Calculated properties

PBE gives B substituting for N in Zr2AlN (space group P63/mmc) (1 in 8) a substitution energy E_sub of 2.25 eV.

PET-OMAD-S (machine-learned potential) predicts that the point defect Ga_Al in Al2SrSi2 (space group P-3m1) (1 out of 12) has a substitution energy E_sub of 0.13 eV.